Calculated properties

formula & space group & functional & enthalpy of mixing ΔH$_{mix}$ from the C2/m end members Bi$_2$Sb$_2$STe$_5$ and Bi$_2$Sb$_2$SSe$_5$ [meV per atom] \\
\hline
monoclinic Bi$_2$Sb$_2$STe$_2$Se$_3$ & Cm & PBE+D3(BJ) & -9.785 \\